| compound | space group | system | method | result |
|---|---|---|---|---|
| Ca5MgTe5S | Cm | +1.5% biaxial strain in the (100) plane | HSE | maximum first-shell bond length around calcium 3.344 Å; strain perpendicular to the (100) plane -1.066 % |
| Sr2CaGa2As4 | C2/m | -1.2% biaxial strain in the (001) plane | r²SCAN | maximum first-shell bond length around calcium 3.330 Å; strain perpendicular to the (001) plane 0.719 % |